{"formula": "InTiHf2B", "sg": "P4/mmm, no. 123", "xc": "r2SCAN", "reflectance at 450 nm [%]": 53, "reflectance at 550 nm [%]": 51, "reflectance at 633 nm [%]": 47, "reflectance at 650 nm [%]": 47}
{"formula": "eta-Sn4Au", "sg": "Ccce, no. 68", "xc": "r2SCAN", "reflectance at 450 nm [%]": 76, "reflectance at 550 nm [%]": 76, "reflectance at 633 nm [%]": 75, "reflectance at 650 nm [%]": 75}